{"compound": "LaCdSi", "space_group": "I41md, No. 109", "method": "r2SCAN", "remark": "without LO-TO splitting", "highest-frequency Γ mode without LO–TO splitting [cm⁻¹]": 310}
{"compound": "Hg4CdSe2Te3", "space_group": "Imm2, No. 44", "system": "-0.5% biaxial strain in the (010) plane", "method": "Stillinger-Weber (force field)", "remark": "without LO-TO splitting", "highest-frequency Γ mode without LO–TO splitting [cm⁻¹]": 230}
{"compound": "TiCoAl", "space_group": "I4mm, No. 107", "system": "-1% uniaxial strain along [001]", "method": "HSE06", "computed band gap [eV]": 0.00}
{"compound": "SnGe2SiTe8", "space_group": "P-4", "method": "TASK", "reciprocal of the direction-averaged inverse hole effective mass [m_e]": 0.399}